[MACE-MPA-0 (machine-learned potential)] rubidium lanthanum gold bromide RbLaAu₂Br₆ [R3]: ΔEf = -1.22 eV/atom
[LAK] CuPtO3 [R-3] (remark: doubtful: it includes the strain energy of another functional's geometry): ΔEf = -0.72 eV/atom
[r2SCAN] strontium tin arsenide SrSnAs [Cmcm] (remark: doubtful: it includes the strain energy of another functional's geometry): ΔEf = -0.69 eV/atom
[HSE06] Br3 Cl1 Cs1 Cu2 Tl1 [P1] (remark: doubtful: it relaxed to a cell whose proportions differ from the given one's by over 8%): ΔEf = -1.04 eV/atom
[PBEsol] Be1 Cd3 Se1 Te3 [Amm2]: ΔEf = -0.39 eV/atom
[PBEsol] Ag1 Cu1 Ge1 S4 Zn1 [I4̄]: ΔEf = -0.43 eV/atom
[MS-B86bl] barium lead hafnium oxide BaPbHf₂O₆ [Imm2]: ΔEf = -2.86 eV/atom
[PBEsol] NiCu₅Sn₂ intermetallic [Amm2]: ΔEf = -0.05 eV/atom
[PBEsol] Mg1 S1 Se1 Te2 Zn3 [Pm]: ΔEf = -0.64 eV/atom
[PBEsol] SrPd3PtAg [R3m]: ΔEf = -0.34 eV/atom
[r2SCAN+SOC] SrPt₂Al intermetallic [R3̄m]: ΔEf = -0.94 eV/atom
[PBEsol] SrMgGaGe2 [I-4m2]: ΔEf = -0.43 eV/atom
[HSE06] As1 Ba1 F1 [Cmcm]: ΔEf = -2.46 eV/atom
[SCAN+rVV10] Au1 Cu1 Hg1 S4 Sn1 [I4̄]: ΔEf = -0.27 eV/atom
[optB88-vdW] As1 Ge1 Mg1 O8 Sb1 [Cm]: ΔEf = -1.70 eV/atom
[HSE06] YCuO3 [R-3c]: ΔEf = -1.87 eV/atom